First-principles data

* CaNi2AlIn (No. 119): MACE-MPA-0 (machine-learned potential) C44 28.06 GPa, ν_VRH 0.338, polycrystalline longitudinal elastic wave velocity vl 4.383 km/s, aggregate shear-wave velocity VS 2.171 km/s, θD from the mean sound velocity 273.5 K
* C2I4O2Pt2 (No. 15), +1.6% isotropic strain within the (010) plane: sX-LDA theoretical E_gap 2.07 eV
* CaRhFeP2 (No. 119): vdW-DF2 (remark: doubtful: it relaxed to a cell whose proportions differ from the given one's by over 8%) electronic density of states near the Fermi level (within about 0.2 eV) 0.459 states/eV per atom
* C7H8N4Te (No. 4), -1% isotropic strain within the (010) plane: HSE06+D3 longest center-to-vertex distance in the C coordination polyhedron 1.416 Å
* TiZnSn (No. 194): HSE12s theoretical E_gap 0.00 eV
* BAsH5Br (No. 36): HSE06+BSE optical transition energy (median) 7.530 eV
* NiTaF6 (P4/mmm), P4/mmm order with 67% unlike pairs: LDA theoretical E_gap 0.00 eV
* IrSF (No. 156): HSE06+D3 unit-cell edge length a 3.344 Å, lattice parameter c 4.885 Å, volumetric mass density 8.537 g/cc, mean NN distance 2.247 Å
* pentaniobium trisilicide (Nb5Si3) (No. 140), [100] axis strained uniaxially by +1.5%: r²SCAN lattice parameter c 11.83 Å, volumetric mass density 7.015 g/cc, mean NN distance 2.570 Å, smallest first-neighbour distance of silicon 2.410 Å, longest center-to-vertex distance in the Si coordination polyhedron 2.958 Å, mean lateral strain ε_lat -0.332 % [experimental value: unstrained Nb5Si3 (tetragonal, I4/mcm): a = 6.57, c = 11.881 Å; unstrained Nb5Si3 (β, I4/mcm): density 7.19 g/cm³ (X-ray)]
* LaN2 (No. 225): rSCAN average volume per atom 16.4 Å³/atom
* Fe6Si (No. 166): PBEsol average volume per atom 10.7 Å³/atom
* Zr2TiS2Se4 (P3m1), +2% biaxial strain in the (0001) plane: r2SCAN+D3(BJ) strain component in the direction normal to (0001) -0.960 %
* Cd4ZnHgSe5Te (Cm), -3% uniaxial strain along [001]: Stillinger-Weber (force field) average volume per atom 27.5 Å³/atom
* Ti2Si3 (No. 116): PET-OMat-S (machine-learned potential) (remark: without LO-TO splitting) ω_max(Γ) 417 1/cm
* copper germanium selenide (Cu2GeSe3) (No. 9), sheared by +1.2% between the [100] and [010] axes: PBEsol strain-induced change in total energy 0.315 meV/atom, shearing stress (τ) 0.395 GPa
* LaPdCuLi (No. 160), sheared by +2.4% between the [11-20] and [1-100] axes: PBEsol electronic density of states near the Fermi level (within about 0.2 eV) 0.499 states/eV per atom, mean Fermi velocity ⟨vF⟩ 4.299 10⁵ m/s, strain-induced change in total energy 0.965 meV/atom, shearing stress (τ) 0.653 GPa
* LaBiO4 (C2/c), +1% uniaxial strain along [010]: HSE06 longest center-to-vertex distance in the Bi coordination polyhedron 2.362 Å, mean lateral strain ε_lat -0.255 %
* In3AlP2Sb2 (No. 38), [100] axis strained uniaxially by -2%: SCAN theoretical E_gap 0.16 eV
* WMoPd4 (No. 123): LDA theoretical E_gap 0.00 eV
* Ba2MnS4 (No. 69): r²SCAN (remark: not the ground state) formation energy per atom -1.67 eV atom⁻¹
* Hf3VFe4 (No. 123): PBEsol electronic density of states near the Fermi level (within about 0.2 eV) 0.701 states/eV per atom, spin polarization near the Fermi level 50.27 %, largest on-site spin moment 0.702 Bohr magnetons, MAE per atom (> 0 for easy axis) 0.010 meV/atom, K_MCA (> 0 for an easy axis) 0.113 MJ/m³, local orbital moment on the most magnetic species 0.009 Bohr magnetons
* Ag5Pt4Ni (Pmmm): PBEsol formation energy per atom 0.11 eV atom⁻¹
* Ni3Pt5Si4 (No. 121), ordering with I-42m symmetry, 58% of pairs unlike: optPBE-vdW formation energy per atom -0.53 eV atom⁻¹
* Ge2Si5C (No. 156): M11-L electronic density of states near the Fermi level (within about 0.2 eV) 0.052 states/eV per atom